compound, symmetry, case, method, remark, result
reaction CuCl* → Cu* + Cl* on Al-terminated θ-CuAl2(001) precovered with 19.2 H per nm², -, in-plane cell area 1.46 nm², RPBE//rev-vdW-DF2, this method puts whole depositions too far uphill; the surface itself rearranges, ΔEr (each adsorbed species calculated separately) -0.01 eV
Al7 N8 Sc1, Cm, "Gd-for-Al substitution (Gd(Al)), ordered compound, not a random alloy, Wyckoff site 2a, 4 × N at d_avg = 1.91 Å", r2SCAN, this charge state isn't settled, "shortest Gd–N bond length, q = +1 2.18 angstrom; gadolinium displacement from the lattice site in the +1 charge state 0.15 angstrom"
zinc-blende ZnSe, F-43m, "Se on Zn's site, charge 0, atom: Se with 3 Se at 2.56 Å, part of the defect", r2SCAN, -, Se Bader charge q (ground state) 0.11 e; Bader charge difference Δq of Se (defective minus pristine crystal) 0.91 e
H3PO4-assisted hydrolysis of the Si–N bond in the silicon nitride cluster model Si(OH)3-NHSi(NH2)3 in aqueous solution, -, "1 M etchant, 3 more waters treated explicitly, associative channel", PBE0-D3(BJ)/SMD//B3LYP-D4, this method missed its lab check, "TS4 free energy referenced to the infinitely separated reactants (Si–N bond rupture and H transfer, 25 °C) 16.5 kJ/mol; ΔGPC relative to isolated reactants (T = 25 °C) -52.4 kJ/mol"
pristine Cu2O(111), -, "Ru atom (bonded to 10 C) of intact adsorbed Ru(EtCp)2, surface coverage 0.81 nm⁻²", HSE06 ΔSCF on r2SCAN+rVV10 geometries, "its lab check passed, but had no case like this; another termination may be more stable; the surface is metastable, as it has a lower form; its calibration, in a metal, may not carry over; less sure, as electrons probably drifted into a level that the hole pulls down; less sure for a transition metal in a compound", "Ru 3d5/2 binding energy (referenced to the vacuum level of the adsorbate-free surface, calibrated to one measured line) 285.72 eV"
diamond cubic silicon, Fd-3m, "Te substitutional paired with a C substitutional (Te(Si)–C(Si)), charge +1, spin 1/2, about C3v symmetry, nucleus: Si with 4 Si at 2.34 to 2.41 Å, 3.76 Å from the atom with the most spin, mean of 6 alike", DD-PBE0 on HSE06 geometries, sensitive to the k-mesh; the isotropic part lacks core polarization, ²⁹Si Fermi contact term -7.96 MHz; silicon-29 dipolar hyperfine coupling constant (A∥ − A_iso)/2 -1.13 MHz
monoclinic hafnium oxide, P21/c, "interstitial N atom paired with a Zr-for-Hf substitution (N(i)–Zr(Hf)), charge +2, spin 1/2, about C1 symmetry, nucleus: Hf with 7 O at 2.02 to 2.24 Å and 1 N at 2.59 Å, 2.59 Å from the atom with the most spin", r2SCAN on HSE06 geometries, the isotropic part lacks core polarization, isotropic hyperfine coupling constant of ¹⁷⁷Hf 12.0 MHz; ¹⁷⁷Hf anisotropic hyperfine parameter b (A∥ = a + 2b) 0.83 MHz
CH3O* → HCHO* + H* on the N-terminated ε-TaN(10-11) surface, -, -, r2SCAN+rVV10//rev-vdW-DF2, not checked against measurements, ΔEr (each adsorbed species calculated separately) -0.76 eV
"loss of one H atom from adsorbed CH2C to the Al/Ru-terminated RuAl(110) surface, leaving CHC* and H*", -, -, harmonic transition-state theory on optB88-vdW//rev-vdW-DF2, the same calculation in rev-vdW-DF2 missed its lab check on barriers, "log10(k1/s⁻¹), forward step, T = 200 °C 6.2; log10(k1/s⁻¹), forward step, T = 300 °C 7.4; log10(k1/s⁻¹), forward step, T = 400 °C 8.4; log10 of the backward rate constant in site⁻¹ s⁻¹ at 300 °C and unit coverages 6.6"
a-GaZnO (Ga:Zn = 1:2), -, "Zn atom (bonded to 5 O; 2.94 Å from the defect) at an O vacancy holding two H (charge +2; as one H on metal and a hydroxyl; the missing O was bonded to 4 Zn; nearest metals Zn at 1.8 Å, Zn at 1.9 Å, Zn at 2.1 Å, Zn at 2.4 Å and Zn at 3.4 Å)", HSE06 on r2SCAN geometries, such values missed their lab check; a learned potential made the glass, ⁶⁷Zn quadrupole coupling C_Q (eQV_zz/h) 13.3 MHz
hexagonal gallium nitride, -, "P-for-N substitution paired with a Li-for-Ga substitution (P(N)–Li(Ga)), charge +1, spin 1/2, about C1 symmetry, nucleus: P with 1 N at 1.75 Å, 1 Li at 2.28 Å and 2 Ga at 2.32 to 2.33 Å, part of the defect and with the most spin", DD-PBE0 on HSE06 geometries, this charge is never the stable one, Voronoi spin population of the atom 0.454 electrons
an Al vacancy near the interface of pseudomorphic Al0.25Ga0.75N on GaN(0001), -, "1.0 Å into the Al0.25Ga0.75N from interface 2, the N face, (000-1), of GaN against Al0.25Ga0.75N, at a site bonded to 4 N", HISS, one site in one model; a broken-symmetry spin state; the same calculation in HSE06 missed its lab check, effective Hubbard correlation energy U of the defect at charge 0 0.19 eV
a-InZnO (In:Zn = 1:5), -, "O atom (bonded to 1 In and 3 Zn at 1.91 to 2.16 Å), defect-free quenched configuration #6", HSE06 on r2SCAN geometries, such values missed their lab check; a learned potential made the glass, oxygen-17 quadrupolar coupling C_Q -0.76 MHz
Ir, Fm-3m, "Cu-N pair (Cu on Ir's site and interstitial N), 108-site supercell, 4.25 Å apart, sharing 1 host neighbour, N beside 4 Ir", r2SCAN, -, change in relaxation volume upon pair formation -0.3 Å3; largest displacement among the host lattice atoms 0.31 angstrom; Bader charge on Cu 0.39 e; minimum Cu-Ir distance 2.54 angstrom; displacement of Cu from the ideal lattice site 0.10 angstrom; Bader charge on N -0.84 e
a-GaZnO (Ga:Zn = 5:1), -, "Ga atom (bonded to 5 O; to 4 O without the defect; 3.23 Å from the defect) at interstitial H (charge -1; as a hydroxyl; nearest metals Ga at 2.4 Å, Ga at 2.6 Å, Ga at 2.7 Å, Zn at 3.0 Å and Ga at 3.2 Å)", r2SCAN, such values missed their lab check; a learned potential made the glass; metals trap two of the electrons, gallium-71 quadrupolar coupling C_Q -17.3 MHz; quadrupolar asymmetry parameter ηQ 0.89
polar orthorhombic Hf0.75Zr0.25O2 (space group 29) with cation-site Al at 6.25% and compensating O vacancies on 1.56% of the O sublattice, -, "stress-free, single Hf23Zr7Al2O63 special quasirandom structure, collective polarization reversal through the Pbcm intermediate with oxygen crossing the cation planes", LDA, the same calculation in r2SCAN+rVV10 missed its lab check; real films switch at far lower fields, "homogeneous-switching coercive field from the path's steepest slope, forward 18.9 MV/cm; backward-switching intrinsic Ec, from the steepest gradient of the energy–polarization path 17.1 MV/cm"
"bare tetragonal SrTiO3(001), SrO-ended", -, "ordered monolayer of the phosphonic acid C10H6F17O3P (R-PO(OH)2 → RPO3H* + H*, R = 1H,1H,2H,2H-perfluorodecyl, H* on a surface anion)", optB88-vdW on rev-vdW-DF2 geometries, "this kind of calculation missed its lab check; at one density or more, protons moved, so the layer isn't quite the equation's product; at one density or more, includes a rearrangement of the surface", "surface density that minimises the energy per adsorbed molecule (1.65, 2.2 and 3.3 compared) 1.65 molecules/nm²"
perovskite BaTiO3 with 2 substitutional Na_Ba and 1 V_O in 8 formula units, -, "most stable configuration found, stress-free, Pm symmetry, pseudocubic setting (a ≤ b ≤ c)", PBEsol, the same calculation in PBEsol on the r2SCAN+rVV10 structure missed its lab check, a-axis high-frequency permittivity ε∞ 6.12; clamped-ion permittivity along the b axis 5.55; optical dielectric constant along the c axis 5.53
reaction Ru(CH2CHCH2)2(cod)* → Ru(CH2CHCH2)(CH2CCH2)(cod)* + H* on Ru(0001) precovered with 1.9 CH2CHCH2 per nm², -, "1.59 nm² cell, cod: 1,5-cyclooctadiene", RPBE//rev-vdW-DF2, it binds differently on the clean surface, "ETS(covered) − ETS(clean), both relative to the gas phase -0.09 eV"
bare GaAs(110), -, "C atom (bonded to 3 H and C; one of 4 alike) of intact adsorbed Si(OEt)4, coverage 0.74 per nm²", r2SCAN ΔSCF on r2SCAN+rVV10 geometries, not checked against measurements, carbon 1s binding-energy shift relative to gas-phase Si(OC2H5)4 C bonded to 3 H and C 0.01 eV; initial-state part of the C 1s shift (relative to C bonded to 3 H and C in gaseous Si(OEt)4) 1.39 eV; final-state (screening) part of the C 1s shift (relative to C bonded to 3 H and C in gaseous Si(OEt)4) -1.38 eV
Ga2O3 in the amorphous phase, -, "Ga atom (neighbours O at 1.80, 1.85, 1.88 and 1.93 Å; nearest metal Ga at 2.98 Å; 7.28 Å from the defect) at an O vacancy (charge +1; the missing O was bonded to 3 Ga; nearest metals Ga at 1.9 Å, Ga at 2.2 Å, Ga at 3.1 Å, Ga at 3.1 Å and Ga at 3.2 Å)", r2SCAN, not checked against measurements; a learned potential made the glass; this method's Ga and In couplings were 30 to 70% too small in two measured radicals; the isotropic part lacks core polarization; this form is never the stable one in HSE06, isotropic component of the ⁶⁹Ga hyperfine coupling tensor 249 MHz; ⁶⁹Ga hyperfine tensor principal component with the smallest absolute value 239 MHz; ⁶⁹Ga hyperfine tensor eigenvalue of second-largest magnitude 240 MHz; principal ⁶⁹Ga hyperfine coupling constant of largest magnitude 267 MHz
MgAl2O4, Fd-3m, "spinel structure, in shear on (111) along [1-10], other stresses relaxed", r2SCAN, not checked against measurements; in r2SCAN an instability sets in before the peak, critical engineering shear strain at the stress peak 42 %
amorphous Si3N4 with 4.3 NH2 and 4.3 NH per nm², -, "etch step (*N)3SiF + HF(g) + HF(g) → (*N)2SiF2 + *NH + HF(g) (HF breaking the Si-N back bond, with a second HF as the proton's relay), at the Si that starts bonded to F at 1.60, N at 1.73, N at 1.76 and N at 1.78 Å, whose 1.78 Å bond breaks, 1.16 nm² cell", transition-state theory on rev-vdW-DF2//r2SCAN+rVV10, "r2SCAN+rVV10 missed its lab check on barriers; a higher saddle may lie on the way; a proton is already shared or passed in the adsorbed state; its edge-sharing tetrahedra may be unusually reactive; one patch of a glass that a learned potential made; one site of one small amorphous model; the surface is metastable, as it has a lower form", log10(k/s⁻¹) for barrier crossing from the adsorbed state at 25 °C 0.0; log10(k/s⁻¹) for barrier crossing from the adsorbed state at 250 °C 5.5; log10(k/s⁻¹) for barrier crossing from the adsorbed state at 600 °C 8.4
sinoite (disilicon dinitride oxide), -, "vanadium-for-Si substitution, charge 0, spin 1/2, about C1 symmetry, nucleus: Si with 1 O at 1.62 Å and 3 N at 1.72 Å, 3.03 Å from the atom with the most spin, mean of 2 alike", DD-PBE0 on HSE06 geometries, -, Voronoi spin population of the atom 0.006 electrons
4H-SiC (P63mc) with a substitutional O concentration of 1.3×10²¹/cm³ (2.78% of Si lattice sites), -, "periodic dopant array (neutral), hexagonal site, first shell 4 C, lattice not relaxed for doping (undoped r2SCAN), Cs point group at the site, without SOC", HSE06 on r2SCAN geometries, "not checked against measurements; another form is close in energy, and other methods may prefer it", CBM weight on O 0.7 %; CB edge exchange splitting (minority spin minus majority spin) 0.026 eV
aluminum nitride, P63mc, "substitutional Fe on the Al site at a mixed-type threading dislocation with b = a + c, b = 1/3⟨11-23⟩, line direction [0001], slip plane (1-100), lowest-energy core found, one defect every 10.0 Å along the line", r2SCAN, not checked against measurements, "(+1/0) transition level above the bulk valence band maximum for the defect at the dislocation core 1.32 eV; (0/-1) transition level above the bulk valence band maximum for the defect at the dislocation core 2.51 eV; (-1/-2) transition level above the bulk valence band maximum for the defect at the dislocation core 3.37 eV; charge transition level ε(+1/0) in the bulk, relative to the VBM 0.34 eV; charge transition level ε(0/-1) in the bulk, relative to the VBM 3.10 eV"
gas-phase protolysis Rh(cod)Cp + HBr → Rh(cod)Br + CpH, -, "cod: 1,5-cyclooctadiene", r2SCAN-D4//ωB97X-D3(BJ), the same calculation in ωB97M-V missed its lab check on activation energies; the saddle lies below the separated products, 298 K activation enthalpy for the singlet channel measured from the separated-reactant asymptote 34.2 kJ/mol
(10-14) MgCl2, -, "reaction Mg(OH)* + Cl* + H2O(g) → Mg(OH)2* + HCl(g) at a top Mg atom (originally bonded to 5 Cl), surface area of 1.56 nm² per cell", RPBE//r2SCAN+rVV10, not checked against measurements, energy change on ligand uptake 0.07 eV
first transition state in the aqueous cleavage of the Si-O bond of Si(OSiH3)2F-OSiH3 (a cluster model of SiO2) by water (helped by acetic acid), -, "3 further explicit waters, etchant at 1 mol/L, associative path; at this point: Si-O forms", ωB97M-V/SMD//B3LYP-D4, -, Si-O WBO (bond to leaving group) 0.74; IAO partial charge of the central Si 1.95 e; q_IAO(leaving O) -1.01 e; bond order (Wiberg) of the nascent Si–O bond 0.19
an adatom of Ni on free-standing monolayer GaTe, -, -, HSE06, the same atoms are lower as another defect; such values missed their lab check, (+/0) CTL above the VBM 0.81 eV; donor ionization energy (+/0) 1.36 eV; charge-state transition energy E(+1/0) on the absolute vacuum scale -4.92 eV; acceptor ionization energy (0/-) 2.30 eV; (0/-) CTL below the CBM -0.13 eV; charge-state transition energy E(0/-1) on the absolute vacuum scale -3.43 eV
rutile TiO2, P42/mnm, "Co on Ti's site, charge +1, spin 1, about C1 symmetry, nucleus: Ti with 6 O at 1.82 to 2.17 Å, 2.17 Å from the atom with the most spin", DD-PBE0 on HSE06 geometries, hardly checked against measurements for such a metal; this charge is never the stable one, A_iso(⁴⁷Ti) 1.11 MHz; dipolar hyperfine constant T for ⁴⁷Ti (A∥ = a_iso + 2T) -0.10 MHz
the reaction WH2Cp2(g) + 5 HCHO(g) → W(s) + 5 C2H2(g) + 5 CO(g) + 6 H2(g), -, -, r2SCAN+rVV10//rev-vdW-DF2, "this method missed its lab check, putting depositions too far uphill", electronic energy of reaction 13.24 eV; ΔG at 200 °C with each gas at 1 bar 4.96 eV; ΔG at 300 °C with each gas at 1 bar 3.51 eV; ΔG at 400 °C with each gas at 1 bar 2.05 eV